## tetragonal Sc<sub>2</sub>Ru<sub>2</sub>Ga (P4/mbm)
r²SCAN results
unscreened Drude plasma energy: 3.19 eV
minimum unscreened plasma energy over polarizations: 2.34 eV
energy of the lowest-lying plasmon: 14.54 eV
total solar absorptance of an opaque surface: 43 %
visible light transmittance of a 10 nm film: 18 %
width of the hyperbolic region: 0.00 eV